Task: estimate the TM result for Ag4CoFeSc6 in Amm2, No. 38.
Answer: mean density of states in a window of roughly ±0.4 eV centred on EF 0.769 states/eV per atom

Q: What does OFR2 give for GaOY3 in Pm-3m, No. 221?
A: The mean density of states in a window of roughly ±0.4 eV centred on EF is 0.601 states/eV per atom.

Task: estimate the GGA-PBEsol result for a substitutional Pr impurity at the Ce site in fluorite CeO2 (1 out of 16).
Answer: a-axis lattice constant 5.396 Å, average distance from the dopant site to its 8 nearest neighbors 2.329 Å and volume change per atom -0.103 %

Q: What does r²SCAN-L give for a neutral Y vacancy in BPd6Y2 in Fm-3m, No. 225 (relative to the pure elements, supercell of 36 atoms) (remark: doubtful: it includes the strain energy of another functional's geometry)?
A: The E_f is 2.4 eV.

Q: What does r²SCAN give for a (100)-oriented surface of Fe2MnNi3 in C2/m, No. 12 (11.1-Å-thick slab)?
A: The mean nearest-neighbour distance is 2.413 Å, the separation of the film's two opposite outermost atomic planes is 10.04 Å and the shortest interatomic contact is 2.299 Å.

Task: estimate the PET-OMat-S (machine-learned potential) result for SrPb4SeS4 in Imm2.
Answer: maximum zone-centre vibrational frequency of the computational cell 221.0 cm^-1 and energy relative to the composition-weighted average of SrPb4Se5 and SrPb4S5 in their Immm forms 0.716 meV atom⁻¹

Q: What does rVV10 give for a substitutional Al impurity at the Ti site (site 1 of 2) in HfSe8Te2Ti4 in P-3m1, No. 164 (1 out of 12)?
A: The mean density of states in a window of roughly ±0.4 eV centred on EF is 0.422 states/eV per atom.

Task: estimate the GGA-PBEsol result for a (100)-oriented surface of Au2GdSi2 in I4/mmm, No. 139 (8.5-Å-thick slab).
Answer: work function Φ 4.3 eV

Task: estimate the GGA-PBEsol result for a substitutional Ni impurity at the Co site (site 3 of 4) in CoPt in R3m, No. 160 (x_Ni = 25%).
Answer: mean density of states in a window of roughly ±0.4 eV centred on EF 1.191 states/eV per atom, degree of spin polarisation around EF -49.86 %, total spin magnetic moment of the cell 7.154 Bohr magnetons and highest spin moment of any atom 1.929 Bohr magnetons

Q: What does r²SCAN give for Ca2Zn4In3Ga in P-4m2?
A: The a-axis lattice constant is 4.236 Å and the lattice constant c is 11.99 Å.

Task: estimate the optPBE-vdW result for a substitutional Pt impurity at the Ru site (next to 5 Ni, 3 Ru and 6 Si) in NiRuSi in P3m1, No. 156 (x_Pt = 8.33%).
Answer: mean density of states in a window of roughly ±0.4 eV centred on EF 0.598 states/eV per atom

Task: estimate the GGA-PBEsol result for Ru.
Answer: mean density of states in a window of roughly ±0.4 eV centred on EF 0.767 states/eV per atom

Q: What does HSE06 give for a neutral Cr-on-Mg antisite in Mg2CrMn3S8 in R-3m (28-atom cell)?
A: The mean density of states in a window of roughly ±0.4 eV centred on EF is 0.221 states/eV per atom, the degree of spin polarisation around EF is 99.99 %, the total spin magnetic moment of the cell is 34 Bohr magnetons and the highest spin moment of any atom is 3.946 Bohr magnetons.

Q: What does HSE06 give for Cd3MgO8Sn2 in Imm2, No. 44?
A: The calculated largest gap near EF is 2.324 eV and the calculated ε(lowest unoccupied) − ε(highest occupied) is 2.324 eV.

Task: estimate the HSE06 result for the (100) surface of LiAuS2 in C2/m (13.4 Å film).
Answer: IP 6.4 eV

Task: estimate the GGA-PBEsol result for a substitutional S impurity at the Se site (site 4 of 10) in Nb3Se5 in P1, No. 1 (1 out of 30) (remark: doubtful: the cell isn't fully relaxed).
Answer: calculated ε(lowest unoccupied) − ε(highest occupied) 0.000 eV

Task: estimate the r²SCAN result for a (010)-oriented surface of Ba3O6Tc in C2/m, No. 12 (12.0-Å-thick slab).
Answer: work function Φ 2.5 eV

Task: estimate the HSE06 result for a (001)-oriented surface of NiS4V2 in C2/m, No. 12 (15.6-Å-thick slab) (remark: doubtful: it includes the strain energy of another functional's geometry).
Answer: surface energy 2.0 J/m^2

Q: What does r²SCAN+SOC give for Si6VW2 in I4/mmm, No. 139?
A: The enthalpy of formation is -0.3 eV/atom.

Task: estimate the r²SCAN result for a (001)-oriented surface of Ag3In in Pmmn, No. 59 (10.2-Å-thick slab).
Answer: mean density of states in a window of roughly ±0.2 eV centred on EF 0.279 states/eV per atom

Task: estimate the rVV10 result for a substitutional Fe impurity at the Mo site in Mo2ReS8Sn in Imm2, No. 44 (1 out of 4).
Answer: mean density of states in a window of roughly ±0.4 eV centred on EF 0.320 states/eV per atom

Task: estimate the PET-OMat-S (machine-learned potential) result for a neutral N vacancy (site 1 of 2) in Ge4N3Sc10 in I4/mmm, No. 139 (relative to the pure elements, supercell of 34 atoms).
Answer: E_f 4.4 eV

Task: estimate the GGA-PBEsol result for Pt3Al4 in C2/m.
Answer: calculated energy band gap 0.0 eV

Task: estimate the rVV10 result for a substitutional As impurity at the Sb site in Pd3Sb4U3 in I-43d, No. 220 (1 out of 16).
Answer: total spin magnetic moment of the cell 24 Bohr magnetons and highest spin moment of any atom 1.925 Bohr magnetons